DFT results

Al(CH3)3 adsorbed on N(CH3)2-precovered Mo(110) with 4.5 N(CH3)2 per nm², 1.12 nm² cell / rev-vdW-DF2 (remark: this method missed its lab check on clean surfaces) / adsorption energy E_ads (negative = bound) -0.45 eV
acetic acid adsorbed on bare tetragonal SrTiO3(001), SrO-ended, coverage 0.83 per nm², intact / RPBE-D3//r2SCAN+rVV10 (remark: the real surface's reconstruction is left out; at best metastable, as a reacted form is lower in r2SCAN+rVV10) / adsorption energy (negative if bound) -1.49 eV
SiH3CH3 adsorbed on Ni-terminated δ-Ni2Si(100) (axes b < a < c) precovered with 5.7 CO per nm², 1.05 nm² cell / rev-vdW-DF2 (remark: this method missed its lab check on clean surfaces; the layer rearranges into a higher form than its reference, and a lower one may exist) / adsorption energy E_ads (negative = bound) -1.39 eV
Ru(tmm)(CO)3 adsorbed on Al-terminated RuAl(100) precovered with 14.9 Al per nm², 1.61 nm² cell, tmm: trimethylenemethane / RPBE//rev-vdW-DF2 (remark: the same calculation in rev-vdW-DF2 missed its lab check on clean surfaces; the surface itself rearranges; an adsorbed state may be short-lived; the layer is metastable) / adsorption energy E_ads (negative = bound) 0.44 eV
Hf(NMe2)4 adsorbed on fluorinated monoclinic ZrO2(001), with 7.5 bridging F per nm², coverage 0.93 per nm², intact / r2SCAN+rVV10 (remark: not checked against measurements) / adsorption energy (negative if bound) -3.32 eV
octafluorocyclobutane adsorbed on chlorinated rutile TiO2(110), with 2.6 terminal Cl and 2.6 bridging Cl per nm², coverage 0.87 per nm², intact / rev-vdW-DF2//r2SCAN+rVV10 (remark: not checked against measurements; depends on the slab's thickness) / adsorption energy (negative if bound) -0.46 eV
adsorbed Cl atom on the Si-terminated NbSi2(10-12) surface precovered with 13.7 F atoms/nm², 1.53 nm² cell / rev-vdW-DF2 (remark: this method missed its lab check on clean surfaces; the surface itself rearranges; may include a further rebuilding of the surface) / adsorption energy E_ads (negative = bound) -3.17 eV / ΔΔE_ads vs. clean surface (positive = weaker binding) 0.55 eV
N adatom on clean Ru(10-10), coverage 1.09 per nm² / RPBE (remark: the same calculation in r2SCAN+rVV10 missed its lab check) / adsorption energy (negative if bound) -5.47 eV / adsorption energy relative to ½ N2 -0.41 eV
Cp2Ru on the bare (110) surface of GaSb, coverage 0.63 per nm², intact / rev-vdW-DF2//r2SCAN+rVV10 (remark: the same calculation in r2SCAN+rVV10 missed its lab check) / adsorption energy (negative if bound) -0.54 eV
hydroxylated β-Ga2O3(010) (5.8 terminal + 5.8 bridging OH per nm²) with adsorbed SiHCl3, coverage 0.73 per nm², intact / ωB97M-V//r2SCAN+rVV10 (remark: not checked against measurements; at best metastable, as a reacted form is lower in r2SCAN+rVV10; a bond of the surface opens) / adsorption energy (negative if bound) -1.39 eV
GaMe3 adsorbed on bare amorphous Al2O3, coverage 0.90 per nm², intact / r2SCAN+rVV10 (remark: not checked against measurements; partly dissociated, with a bond stretched by over 18%; one small patch, and a learned potential made the glass; at best metastable, as a reacted form is lower in r2SCAN+rVV10) / adsorption energy (negative if bound) -1.92 eV
F(ads) on RhAl(110) with Al/Rh termination and 3.0 Cl(ads) per nm² already present, 1.01 nm² cell / r2SCAN+rVV10//rev-vdW-DF2 (remark: the same calculation in rev-vdW-DF2 missed its lab check on clean surfaces) / adsorption energy E_ads (negative = bound) -4.82 eV / ΔΔE_ads vs. clean surface (positive = weaker binding) -0.26 eV
clean monoclinic HfO2(001) substrate after SiF4 adsorption, coverage 0.95 per nm², intact / r2SCAN+rVV10 (remark: not checked against measurements; the surface is metastable, as it has a lower form; at best metastable, as a reacted form is lower in r2SCAN+rVV10; a bond of the surface opens) / adsorption energy (negative if bound) -2.62 eV
MoO2Br2* on Si-terminated Mo3Si(110) precovered by CH3* at 7.4 nm⁻², 1.35 nm² cell / r2SCAN+rVV10//rev-vdW-DF2 (remark: the same calculation in rev-vdW-DF2 missed its lab check on clean surfaces; the surface itself rearranges; the layer rearranges into a higher form than its reference, and a lower one may exist; the layer has a lower arrangement that the search missed) / adsorption energy E_ads (negative = bound) -0.82 eV
(CH3)2NNH2 adsorbed on the (111) surface of Rh precovered with 2.5 Me-amd per nm², 1.57 nm² cell, Me-amd: N,N'-dimethylacetamidinate / r2SCAN+rVV10//rev-vdW-DF2 (remark: the same calculation in rev-vdW-DF2 missed its lab check on clean surfaces; the slab's lower magnetic state isn't used) / adsorption energy E_ads (negative = bound) -1.34 eV
F2 adsorbed on fluorinated bixbyite In2O3(111), with 3.4 bridging F per nm², coverage 0.56 per nm², intact / HSE06-D3//r2SCAN+rVV10 (remark: not checked against measurements; at best metastable, as a reacted form is lower in r2SCAN+rVV10) / adsorption energy (negative if bound) 0.15 eV
ZrCl4 adsorbed on GaN(10-10), with one F on each top Ga and one H on each top N, coverage 1.01 per nm², intact / r2SCAN+rVV10 (remark: not checked against measurements; at best metastable, as a reacted form is lower in r2SCAN+rVV10) / adsorption energy (negative if bound) -1.68 eV
SiI3OCH(CH2N(CH3)2)(CH3)/NiSi(010) (Ni/Si-terminated, b < a < c) / optB88-vdW//rev-vdW-DF2 (remark: the same calculation in rev-vdW-DF2 missed its lab check; the surface itself rearranges) / adsorption energy E_ads (negative = bound) -1.83 eV / formation energy (against CH4(g), NH3(g), H2O(g), SiH4(g), HI(g) and H2(g)) -0.38 eV
MoO2Cl2 adsorbed on graphite(0001), coverage 0.77 per nm², intact / r2SCAN+rVV10 (remark: not checked against measurements) / adsorption energy (negative if bound) -0.44 eV
Al(MeCp)Cl2 adsorbed on Al-terminated D023-ZrAl3(110) / r2SCAN+rVV10//rev-vdW-DF2 (remark: the same calculation in rev-vdW-DF2 missed its lab check) / adsorption energy E_ads (negative = bound) -2.36 eV / E_f (vs. Al(s), CH4(g), HCl(g), H2(g)) 2.38 eV
WCl5 adsorbed on bare θ-TaN(0001), ending in Ta, coverage 1.12 per nm², intact / r2SCAN+rVV10 (remark: this method missed its lab check; partly dissociated, with a bond stretched by over 18%; the surface is metastable, as it has a lower form; at best metastable, as a reacted form is lower in r2SCAN+rVV10) / adsorption energy (negative if bound) -6.83 eV
iodine adatom on Si-terminated MoSi2(112) (tetragonal) bearing 6.5 preadsorbed iodine atoms per square nanometre, 1.24 nm² cell / rev-vdW-DF2 (remark: this method missed its lab check on clean surfaces; the surface itself rearranges; the layer rearranges into a higher form than its reference, and a lower one may exist; the layer has a lower arrangement that the search missed) / adsorption energy E_ads (negative = bound) -1.85 eV / ΔΔE_ads vs. clean surface (positive = weaker binding) 0.86 eV
MgCp2 adsorbed on fluorinated rutile SnO2(110), with 4.7 terminal F and 4.7 bridging F per nm², coverage 0.78 per nm², intact / rev-vdW-DF2//r2SCAN+rVV10 (remark: not checked against measurements; partly dissociated, with a bond stretched by over 18%; the gap nearly closes, so it's sensitive to the cell and method; depends on the slab's thickness; at best metastable, as a reacted form is lower in r2SCAN+rVV10) / adsorption energy (negative if bound) -2.36 eV
ZrCl4 on the GaAs(100) 2×2 reconstruction, As-dimer terminated, one H per dimer, coverage 0.78 per nm², intact / HSE06-D3//r2SCAN+rVV10 (remark: not checked against measurements) / adsorption energy (negative if bound) -1.29 eV